{"formula": "Al3Zr", "sg": "I4/mmm", "case": "vacant Al site neighboring an O interstitial, D0_23 phase, vacant Al 4d site", "xc": "r2SCAN", "remark": "not checked against measurements", "ΔE_f relative to the most stable O site (Al-rich limit set by E_f = 0 for a native defect) [eV]": 3.00, "ΔE_f relative to the most stable O site (Zr-rich limit set by E_f = 0 for a native defect) [eV]": 1.29, "formation energy above that of the most favorable O site, for chemical potentials at the middle of their allowed range [eV]": 1.76}
{"formula": "ordered Mg0.75Cd0.25Te", "sg": "P-43m", "case": "Ta incorporated on the Mg sublattice, atomically ordered alloy", "xc": "DD-RSH-CAM", "photoluminescence linewidth at room temperature for recombination of a valence-band hole with the defect in charge state 0 [eV]": 0.28}
{"formula": "NbB2", "sg": "P6/mmm", "case": "migration of the Ti interstitial", "xc": "r2SCAN", "Q_B(Ti, TS) from Bader charge analysis [e]": 0.81, "Ti magnetic moment at the saddle point [μ_B]": 0, "transition-state relaxation volume [Å^3]": 22.2, "d_min(Ti-B) at the TS [Å]": 1.98, "d_min(Ti-Nb) at the TS [Å]": 2.04}
{"formula": "hydroxylated MgO(111), with 13.1 bridging OH per nm²", "case": "C atom (in C5H7O2, which has no bond to the surface; bonded to O and 2 C; one of 2 alike) of reacted acetylacetone (enol) (split into C5H7O2 (with no bond to the surface) and H (on O)), coverage 1.09 per nm²", "xc": "PBEsol ΔSCF on r2SCAN+rVV10 geometries", "remark": "other products may be lower; less sure, as electrons probably drifted into a level that the hole pulls down", "C 1s binding energy (referenced to the vacuum level of the adsorbate-free surface, calibrated to one measured line) [eV]": 290.16}